Calculated properties

Task: estimate the GGA-PBEsol result for NbSb2 [C2/m].
Answer: average distance from Nb to its 9 nearest neighbors 2.917 angstrom